Computed values

RPBE on r²SCAN geometries run on NbN [P-6m2], sodium diffusing by the vacancy mechanism, on the Nb sublattice, in a pair with one Nb vacancy (remark: the same calculation in r2SCAN missed its lab check; a structure wasn't relaxed in its final electronic state) finished: activation energy for diffusion with a frozen-in vacancy concentration = 1.97 eV